Computed values

formula & symmetry & system & method & result \\
\hline
rhombohedral BeTiO$_{3}$ (beryllium titanium oxide) & R-3, rhombohedral & - & r2SCANh & energy of formation -2.98 eV per atom \\
TlSn2PTe2 & P-3m1 & - & r2SCAN+rVV10 & energy of formation -0.18 eV per atom \\
Ca3Mg2Al4Si4P2 & P-3m1 & - & Meep, on r2SCAN & wire-grid extinction ratio at 365 nm 43.0 dB; wire-grid transmittance at 365 nm 62 % \\
CrTc2C2 & P63/mmc & (20-25) surface, no spin & GGA-PBEsol & surface energy 3.61 J/m² \\
rhombohedral YScSe$_{2}$ (yttrium scandium selenide) & R3m, rhombohedral & - & linear response in r2SCAN & electron-phonon coupling λ 0.17 \\
Ba4Ca2LaAgHf8O24 & Pm & - & HSE & theoretical band gap 5.47 eV \\
rhombohedral CdInTe$_{2}$ (cadmium indium telluride) & R-3m, rhombohedral & - & r²SCAN & volume 29.0 Å³ per atom \\
orthorhombic GaVO$_{4}$ (gallium vanadium oxide) & C222$_{1}$, orthorhombic & - & r2SCAN+U & density 2.82 g/cm³; energy above competing phases 36 meV/atom \\
monoclinic ZnAl$_{6}$Si$_{2}$ (zinc aluminum silicide) & C2/m, monoclinic & (001) slab & r2SCAN+rVV10 & surface energy 0.96 J/m² \\
cubic intermetallic Ba$_{4}$Zn$_{4}$Sn$_{19}$ & I-43m, cubic & - & HSE & theoretical band gap 0.41 eV \\
monoclinic MgCd$_{2}$V$_{2}$O$_{8}$ (magnesium cadmium vanadium oxide) & P2$_{1}$/c, monoclinic & temperature: 300 & Boltzmann equation in PET-MAD, on a structure that the potential relaxed and DFT didn't & mean lattice thermal conductivity at 300 K by the Boltzmann equation in a learned potential 1.15 W/(m K); lattice thermal conductivity in its best direction at 300 K by the Boltzmann equation in a learned potential 1.25 W/(m K); lattice thermal conductivity in its worst direction at 300 K by the Boltzmann equation in a learned potential 1.04 W/(m K); ratio of the best direction's lattice thermal conductivity to the worst's at 300 K by the Boltzmann equation in a learned potential 1.19; mean lattice thermal conductivity with one isotope of each element at 300 K by the Boltzmann equation in a learned potential 1.15 W/(m K); mean width of the phonons, as a share of their frequency, at 300 K by the Boltzmann equation in a learned potential 5.75 % \\
rhombohedral Ca$_{2}$Ti$_{3}$O$_{8}$ (calcium titanium oxide) & R-3m, rhombohedral & - & r2SCAN+rVV10 & density 3.67 g/cm³; energy above competing phases 63 meV/atom; cohesive energy 6.65 eV/atom \\